Calculated properties

Compound & Case & Functional & Remark & Result \\
\hline
H3PO4-mediated Si–N bond cleavage in the SiF3-NHSiH3 cluster model of SiN_x in water & no added explicit water, 1 mol L⁻¹ etchant, associative reaction path & DLPNO-CCSD(T)/CBS//B3LYP-D4 plus ωB97M-V/SMD solvation & this method missed its lab check; ωB97M-V's Si-N barriers are far below those from measured etch rates & ΔG‡(25 °C, largest rise from reactants or any earlier minimum) 38.2 kJ/mol; per-bond log10 TST rate (rate in s⁻¹) for 1 M etchant at T = 25 °C 6.1 \\
H3PO4(aq) cleavage of Si-O in Si(C6H5)(OH)2-OSiH3, a model cluster for a low-k film or a monolayer of silane & 3 additional explicit water molecules, 1 M etchant, associative pathway, not the lowest path found & ωB97M-V/C-PCM//B3LYP-D4 & this method missed its lab check & ΔG‡(25 °C, largest rise from reactants or any earlier minimum) 84.0 kJ/mol \\
the aqueous cleavage of the Si-N bond of SiF3-NHSi(CH3)3 (a cluster model of SiCN) by HF with H3O⁺ & 3 further explicit waters, etchant at 1 mol/L, its parts already together, associative path & LC-ωPBE-D3(BJ)/SMD//B3LYP-D4 & this method missed its lab check; another path, with a much lower barrier, may be taken instead; ωB97M-V's Si-N barriers are far below those from measured etch rates & ΔG‡(25 °C, largest rise from reactants or any earlier minimum, incl. off-path) 75.9 kJ/mol; log10 of the Eyring rate constant per bond (s⁻¹) at 25 °C and 1 M preassociated etchant -0.5 \\
NH2O⁻-induced Si–Si bond breaking in water at a SiH-Si vertex of the H-passivated Si10 cage mimicking Si(111) & explicit solvation by 3 further H2O, 1 mol dm⁻³ etchant, by an associative mechanism & PBE0-D3(BJ)/SMD//B3LYP-D4 & this method missed its lab check & ΔG‡(25 °C, largest rise from reactants or any earlier minimum) 81.5 kJ/mol; per-bond log10 TST rate (rate in s⁻¹) for 1 M etchant at T = 25 °C -1.5 \\
breaking of the W–O bond in the WO3 model compound WO2(OH)-OWO2OH by ethanoic acid under aqueous conditions & 3 additional explicit waters, etchant concentration 1 mol/L, via initial coordination of the entering group to the metal & PBE0-D3(BJ)/SMD//B3LYP-D4 & this method missed its lab check; the metal has fewer neighbors than in many solids, so may react far more easily than its film; the metal may hold too few waters; ωB97M-V's barriers on metals are below measured ones; forms with a further bridge, which can be much lower, were left out & ΔG‡(25 °C, largest rise from reactants or any earlier minimum) 40.2 kJ/mol; per-bond log10 TST rate (rate in s⁻¹) for 1 M etchant at T = 25 °C 5.8 \\
Si–Ge bond oxidation reaction between SiH(GeH3)2-GeH3 (cluster representation of SiGe) and the aqueous H2O2/NH3 system & stepwise oxidation by 1 molar preassociated etchant with 3 added explicit waters & r²SCAN-D4/SMD//B3LYP-D4 & this method missed its lab check; ωB97M-V's barriers for Ge and SiGe are far above those from measured etch rates & ΔG‡(25 °C, largest rise from reactants or any earlier minimum) 59.0 kJ/mol; log10 of the Eyring rate constant per bond (s⁻¹) at 25 °C and 1 M preassociated etchant 2.5 \\
aqueous cleavage of the Hf-O bond in Hf(OH)3-OY(OH)2(H2O) (cluster model of doped or mixed HfO2) by H2O2 with its O-O bond intact & 3 additional explicit waters, etchant concentration 1 mol/L, via initial coordination of the entering group to the metal & ωB97M-V/SMD//B3LYP-D4 & this method missed its lab check; the metal has fewer neighbors than in many solids, so may react far more easily than its film; the metal may hold too few waters; ωB97M-V's barriers on metals are below measured ones; forms with a further bridge, which can be much lower, were left out & ΔG‡(25 °C, largest rise from reactants or any earlier minimum) 61.4 kJ/mol; per-bond log10 TST rate (rate in s⁻¹) for 1 M etchant at T = 25 °C 2.0 \\
HO2⁻-mediated oxidation of the Si-C linkage of Si(OSiH3)(OH)2-CH3 (cluster model of low-k OSG) in water & explicit solvation by 3 extra waters, 1 molar etchant, oxidation in more than one elementary step & ωB97M-V/C-PCM//B3LYP-D4 & this method missed its lab check; probably too high, as this functional overestimates saddles with a long O-O bond & ΔG‡(25 °C, largest rise from reactants or any earlier minimum) 126.4 kJ/mol; per-bond log10 TST rate (rate in s⁻¹) for 1 M etchant at T = 25 °C -9.3 \\
the aqueous cleavage of the Zr-O bond of ZrF3-OZr(OH)3 (a cluster model of ZrO2) by H3PO4 & 3 further explicit waters, etchant at 1 mol/L, a path on which the metal first binds the new group & LC-ωPBE-D3(BJ)/SMD//B3LYP-D4 & this method missed its lab check; the metal has fewer neighbors than in many solids, so may react far more easily than its film; the metal may hold too few waters; ωB97M-V's barriers on metals are below measured ones; forms with a further bridge, which can be much lower, were left out & ΔG‡(25 °C, largest rise from reactants or any earlier minimum) 47.6 kJ/mol; per-bond log10 TST rate (rate in s⁻¹) for 1 M etchant at T = 25 °C 4.5 \\
neutral Al–As bond hydrolysis in Al(OH)2(H2O)–AsH2 (AlAs cluster model) in water & 3 further explicit waters, in pure water, an alternative to the lowest path found, hydrolysis & PBE0-D3(BJ)/SMD//B3LYP-D4 & this method missed its lab check; the metal has fewer neighbors than in many solids, so may react far more easily than its film; the metal may hold too few waters; ωB97M-V's barriers on metals are below measured ones & ΔG‡(25 °C, largest rise from reactants or any earlier minimum) 45.9 kJ/mol \\
H2PO4⁻-mediated cleavage of the Si-O bond of Si(OH)F2-OH in water & explicit solvation by 3 further H2O, 1 mol dm⁻³ etchant, by an associative mechanism & PBE0-D3(BJ)/SMD//B3LYP-D4 & this method missed its lab check & ΔG‡(25 °C, largest rise from reactants or any earlier minimum) 46.5 kJ/mol; per-bond log10 TST rate (rate in s⁻¹) for 1 M etchant at T = 25 °C 4.6 \\
Ge(OH)3-OSiH3 + H2O (aqueous Ge–O cleavage, SiGe oxide cluster model) & 4 additional explicit water molecules, pure water, associative mechanism & ωB97M-V/SMD//B3LYP-D4 & this method missed its lab check & ΔG‡(25 °C, largest rise from reactants or any earlier minimum) 52.9 kJ/mol; log₁₀(k_TST/s⁻¹) per bond (pure H₂O, 25 °C) 3.5 \\
wet-etch cleavage of the Si–Sb linkage in Si(OH)3–SbH2 by HF2⁻ in aqueous solution, a cluster model for antimony-doped silicon & explicit solvation by 3 further H2O, 1 mol dm⁻³ etchant, by an associative mechanism & r²SCAN-D4/SMD//B3LYP-D4 & this method missed its lab check & ΔG‡(25 °C, largest rise from reactants or any earlier minimum) 49.2 kJ/mol; per-bond log10 TST rate (rate in s⁻¹) for 1 M etchant at T = 25 °C 4.2 \\
the aqueous cleavage of the Si-C bond of Si(OSiH3)(OH)2-CH3 (a cluster model of a low-k organosilicate) by water (helped by ethylenediamine) & 3 further explicit waters, etchant at 1 mol/L, associative path & ωB97M-V/C-PCM//B3LYP-D4 & this method missed its lab check & ΔG‡(25 °C, largest rise from reactants or any earlier minimum) 148.0 kJ/mol; per-bond log10 TST rate (rate in s⁻¹) for 1 M etchant at T = 25 °C -13.1 \\
aqueous reaction Si(NH2)F2-N(SiH3)2 + H3PO4 + H3O⁺ (Si–N cleavage, silicon nitride cluster model) & 3 extra explicit H2O, [preassociated etchant] = 1 M, associative mechanism & ωB97M-V/C-PCM//B3LYP-D4 & this method missed its lab check; probably overstates the barrier, as another protonated group would leave first; ωB97M-V's Si-N barriers are far below those from measured etch rates & ΔG‡(25 °C, largest rise from reactants or any earlier minimum) 34.5 kJ/mol; log10 of the Eyring rate constant per bond (s⁻¹) at 25 °C and 1 M preassociated etchant 6.8 \\
the aqueous cleavage of the Si-N bond of Si(NHSiH3)3-NH2 (a cluster model of silicon nitride) by water (helped by H3PO4) & 3 further explicit waters, etchant at 1 mol/L, an alternative to the lowest path found, associative path & PBE0-D3(BJ)/SMD//B3LYP-D4 & this method missed its lab check; ωB97M-V's Si-N barriers are far below those from measured etch rates & ΔG‡(25 °C, largest rise from reactants or any earlier minimum) 45.2 kJ/mol \\